DFT results

ZrSnGeSiO8 (P1) by r²SCAN (remark: doubtful: it includes the strain energy of another functional's geometry) => ΔH_mix relative to Sn2GeSiO8 (C2) and Zr2GeSiO8 (C2) 15.23 meV/atom